Q: What does DFT (r2SCAN) give for GaP?
A: The static permittivity is 11.4.
Measurements on it find a static permittivity of 11.1 (zincblende, 298 K).

Q: What does DFT (PBE) give for ordered AlP₀.₂₅As₀.₇₅ in Amm2?
A: The static permittivity is 11.3.

Q: What does PBE+D3(BJ) give for ordered AlSe₀.₂₅S₀.₇₅ in P3m1 (cell parameters taken from Ga₄SeS₃)?
A: The static permittivity is 8.2.

Q: What does DFT (r2SCAN) give for wurtzite AlP in P6₃mc (uniaxially strained by +2% along [11̄00])?
A: The static permittivity is 9.7.
In the lab, unstrained AlP (zincblende, F-43m) shows a static permittivity of 9.8.

Task: estimate the DFT (PBE) result for antifluorite Rb2Te in Fm-3m.
Answer: static permittivity 6.2

Q: What does DFT (PBEsol) give for CsNbF₆ in R3̄ (uniaxially strained by -1.5% along [0001], zero transverse strain)?
A: The static permittivity is 6.6.

Q: What does PBE+D3(BJ) give for 2H-SnS₂ in P3̄m1 (ε_biax = +0.8% in the (0001) plane)?
A: The static permittivity is 15.8.
In experiments on unstrained SnS2 (P-3m1), the static permittivity is 6.2 (along c, infrared reflectivity).

Q: What does DFT (PBEsol) give for CLYC (Cs₂LiYCl₆)?
A: The static permittivity is 10.0.

Task: estimate the DFT (PBEsol) result for spinel MgGa₂O₄ ((001) biaxial strain, ε∥ = -3%, ε⊥ = 0).
Answer: static permittivity 9.1
In the lab, unstrained MgGa2O4 (spinel, Fd-3m) shows a static permittivity of 9.3 (maximum value among ceramics).

Task: estimate the PBE+D3 result for K2ClBr in P4/mmm.
Answer: static permittivity 6.3

Task: estimate the DFT (PBE) result for CaCdZnS₃ in P3m1 ((0001) biaxial strain, ε∥ = +2%, ε⊥ = 0).
Answer: static permittivity 10.7

Task: estimate the PBE+D3(BJ) result for SrHgPBr in Pmm2 (uniaxially strained by -2% along [010]) (remark: doubtful).
Answer: static permittivity 13.0

Q: What does DFT (PBEsol) give for CoAlO₃ in R3̄ (under an applied pressure of 6 GPa) (remark: doubtful)?
A: The static permittivity is 12.1.

Q: What does DFT (r2SCAN) give for rock-salt LiCl in Fm-3m (-2% biaxial strain in the (001) plane)?
A: The static permittivity is 12.4.
As measured, unstrained LiCl (Fm-3m) has a static permittivity of 11.989 (300 K).

Q: What does r2SCAN+D3(BJ) give for SrCa2F6 in I4/mmm (-2% biaxial strain in the (001) plane)?
A: The static permittivity is 6.6.

Task: estimate the DFT (PBEsol) result for rhombohedral Al₄C₃ in R3̄m (ε_biax = +4.5% in the (112̄0) plane).
Answer: static permittivity 22.1